Computed values

Calculations on PdSnTe2 in R-3m with PBEsol yield a bulk resistivity at room temperature of 15.0 micro-ohm cm.